{"compound": "gaseous AlMe(iBu)⁻", "system": "singlet, anion of: isobutyl(methyl)aluminium", "method": "ωB97X-D3(BJ)", "zero-point energy correction [eV]": 4.201}
{"compound": "gas-phase reaction Rh(Me-amd)(CO) + HCl → RhH(Me-amd)Cl(CO)", "system": "Me-amd: N,N'-dimethylacetamidinate", "method": "ωB97M-V//ωB97X-D3(BJ)", "remark": "this method missed its lab check on transition metals' reaction enthalpies", "298 K reaction enthalpy [kJ/mol]": -134.0, "Gibbs free energy change for the reaction at 100 °C and 1 bar [kJ/mol]": -79.2, "Gibbs free energy change for the reaction at 200 °C and 1 bar [kJ/mol]": -64.2, "Gibbs free energy change for the reaction at 300 °C and 1 bar [kJ/mol]": -49.3, "Gibbs free energy change for the reaction at 400 °C and 1 bar [kJ/mol]": -34.5}
{"compound": "gas-phase reaction BH2(tBu) → BH + isobutane", "method": "CCSD(T)//PBE0-D3(BJ)", "remark": "not checked against measurements", "ΔH_298K for the reaction [kJ/mol]": 326.5}
{"compound": "amorphous InGaZnO4", "system": "O atom (bonded to 3 In and 1 Ga; 3.69 Å from the defect) at interstitial H (charge +1; as a hydroxyl; nearest metals Zn at 2.4 Å, Zn at 2.5 Å, Zn at 2.6 Å, In at 2.7 Å and Zn at 2.9 Å)", "method": "LAK on r2SCAN geometries", "remark": "such values missed their lab check; a learned potential made the glass; includes a lasting rearrangement of the glass", "oxygen-17 quadrupolar coupling C_Q [MHz]": -2.88}